DFT results

| Crystal | Case | Theory | Remark | Isotropic ²⁷Al hyperfine coupling a [MHz] | Axial ²⁷Al hyperfine coupling b (A∥ = a + 2b) [MHz] |
|---|---|---|---|---|---|
| AlN (aluminum nitride) | complex of titanium replacing aluminum and the hydrogen interstitial, charge +1, spin 1/2, about Cs symmetry, nucleus: Al with 4 N at 1.87 to 1.89 Å, 3.16 Å from the atom with the most spin, mean of 2 alike | HSE | this charge is never the stable one; the isotropic part lacks core polarization | 11.9 | 1.03 |
| sapphire (Al2O3) | nickel interstitial, charge -1, spin 1/2, about C1 symmetry, nucleus: Al with 6 O at 1.91 to 2.01 Å and 1 Ni at 2.22 Å, 2.22 Å from the atom with the most spin | DD-PBE0 on HSE06 geometries | this charge is never the stable one; the isotropic part lacks core polarization | 157 | 7.08 |